When P2S5 [C2/c] is calculated with r2SCAN+rVV10, the electrons per atom (filled shells, P 3p) is 2.8, the electrons per atom (filled shells, S 3p) is 4.4 and the band centre from the valence band top (filled shells, S 3p) is -2.80 eV.
We ran r2SCAN meta-GGA on BaSr2Pd2 [P4/mbm] and found that its mean Bader charge (Ba) is 0.62 e, its mean Bader charge (Sr) is 1.24 e and its mean Bader charge (Pd) is -1.55 e.
We ran r2SCAN meta-GGA on Y3Ga3AlGe2 [P-62m] and found that its states at the Fermi level per eV per atom of its element (Y 4d) is 0.54, its states at the Fermi level per eV per atom of its element (Ga 4s) is 0.091, its states at the Fermi level per eV per atom of its element (Ga 4p) is 0.17, its states at the Fermi level per eV per atom of its element (Al 3p) is 0.16, its states at the Fermi level per eV per atom of its element (Ge 4s) is 0.047 and its states at the Fermi level per eV per atom of its element (Ge 4p) is 0.12.
We ran r2SCAN meta-GGA on NiPd3Sb2 [Cmc21] and found that its volume is 16.8 Å³ per atom.
When La3Au8In3 [Immm] is calculated with r2SCAN meta-GGA, the plasma frequency is 3.44 eV, the rms Fermi velocity is 4.55 ×10⁵ m/s, the resistivity times mean free path is 21.0 ×10⁻¹⁶ Ω m², the lowest plasma frequency is 3.05 eV, the highest plasma frequency is 4.10 eV and the resistivity times mean free path along best axis is 15.2 ×10⁻¹⁶ Ω m².
We ran r2SCAN+U+rVV10 on TlCuNpBr6 [P-31c] and found that its magnetisation is 0.12 T.
We ran r2SCAN meta-GGA on Y5Sc4Pt4 [I4/m] and found that its shear modulus is 21.3 GPa, its Young's modulus is 58.9 GPa, its Poisson ratio is 0.38, its density is 7.71 g/cm³, its hydrostatic bulk modulus is 83.7 GPa and its universal anisotropy index is 0.14.
We ran r2SCAN meta-GGA on Hf2CoCu [Fm-3m] and found that its sizes of spin moments (with spin-orbit coupling, Hf) is 0.23 μB, its sizes of spin moments (with spin-orbit coupling, Co) is 1.49 μB and its net spin moment (with spin-orbit coupling) is 0.46 μB per formula unit.
We ran r2SCAN meta-GGA on MgPdZn [Imma] and found that its elastic constant (C44) is 56.4 GPa, its elastic constant (C55) is 50.4 GPa and its elastic constant (C66) is 31.5 GPa.
We ran r2SCAN meta-GGA on BaPd4Ag2 [I4/mmm] and found that its calculated band gap is 0.00 eV.
We ran r2SCAN meta-GGA on LaTiRh2Al [I-4m2] and found that its electrons per atom (filled shells, Rh 4d) is 8.4, its band centre from the Fermi level (filled shells, Rh 4d) is -3.02 eV, its electrons per atom (filled shells, Al 3p) is 2.1 and its band centre from the Fermi level (filled shells, Al 3p) is -3.13 eV.
We ran r2SCAN meta-GGA on TaNi4Ga [C2/m] and found that its calculated band gap is 0.00 eV.